We ran PBE on tetragonal ordered Zr₀.₅Hf₀.₅Se₂ (No. 115) (at 0.5 GPa) and found that its mean atomic volume is 24.0 Å³/atom.
We ran PBE on hexagonal LiNi₆In₃Sb₃ (No. 187) (remark: doubtful: it includes the strain energy of another functional's geometry) and found that its formation energy is -0.16 eV/atom.
We ran PBE+U on Fe3OF5 (C2/m) and found that its a-axis lattice constant is 9.285 Å, its unit-cell edge length b is 6.848 Å, its lattice parameter c is 7.400 Å and its β angle of the conventional unit cell is 110.3 degrees.
When CoVAs2 (Pmn21) is calculated with PBEsol, the density of states within about 0.2 eV of the Fermi energy is 0.630 states/eV per atom, the degree of spin polarisation around E_F is 2.67 % and the maximum local spin moment is 1.025 Bohr magnetons.
We ran PBE+U on LiSr2Fe3O6 (Fmmm) and found that its a-axis lattice constant is 8.395 Å, its unit-cell edge length b is 11.42 Å and its lattice parameter c is 13.93 Å.
We ran LDA on monoclinic CoPd₂NiGe₄ (No. 6) and found that its density of states within about 0.2 eV of the Fermi energy is 0.314 states/eV per atom, its G_VRH is 63.45 GPa, its modulus of elasticity (Hill average) is 168.8 GPa, its Poisson's ratio from the Hill-averaged bulk and shear moduli is 0.330, its isotropic aggregate V_P is 5.216 km s⁻¹ and its transverse wave speed c_T in a polycrystalline solid is 2.627 km s⁻¹.
When tetragonal MgSn₅O₆ (No. 99) (+0.75% biaxial strain in the (001) plane) is calculated with r2SCAN+D3(BJ), the calculated direct gap E_g,dir is 1.673 eV.
When a nanosheet of CaSn₃O₄ (on the lattice of PbSn3O4) is calculated with rVV10 (remark: doubtful), the VBM depth below vacuum is 5.34 eV.